Computed values

We ran DFT-r2SCAN on TiVN$_{2}$ [No. 25] ((010) biaxial strain, ε = +2%) and found that its longest V–neighbour distance in the first coordination sphere is 2.118 Å and its perpendicular strain ε$_{⊥}$ along the (010) normal is -1.013 %. When Zr$_{2}$V$_{3}$W$_{4}$Mo [No. 35] (uniaxial strain ∥ [010]: +1%) is calculated with DFT-r2SCAN, the longest V–neighbour distance in the first coordination sphere is 3.139 Å and the average transverse strain is -0.309 %. When ZrTiV$_{2}$O$_{8}$ [No. 21] (uniaxial strain ∥ [100]: -1%) is calculated with DFT-PBEsol, the longest V–neighbour distance in the first coordination sphere is 1.933 Å and the average transverse strain is 0.434 %. We ran DFT-PBE on HfV$_{3}$Si$_{4}$ [No. 25] ((100) biaxial strain, ε = +2%) and found that its longest V–neighbour distance in the first coordination sphere is 3.039 Å and its perpendicular strain ε$_{⊥}$ along the (100) normal is -3.864 %.